{"formula": "Sc3MoN4", "sg": "I-43m, No. 217", "case": "wavelength: 355, thickness: 2000, diameter: 80, bias: 5, gap: HSE06, bands: semilocal", "xc": "a photodiode's simulation (drift-diffusion, with HSE06's gap and AMSET on r2SCAN's bands)", "quantum efficiency at 355 nm [%]": 100}